DFT results

With PET-OMAD-S+D3(BJ) (machine-learned potential), we obtain for Sn2PtS4Se2 [P3m1] a V/N of 20 Å3/atom.

With PET-OMat-S (machine-learned potential), we obtain for TiV2NbSi8 [Pmm2] (+2% (001) biaxial strain, out-of-plane dimension fixed) an E_strained − E_unstrained of 12.98 meV per atom and a mean in-plane stress σ∥ (positive = tensile) of 7.120 GPa.

Calculations on ScAlO3 [R3c] with PW91 yield a lowest zone-center optical phonon frequency (negative if imaginary) of 231.1 cm^-1.

Calculations on a sheet of In2GaSb3Se9 with HSE06@PBE yield a calculated Eg (direct) of 1.433 eV.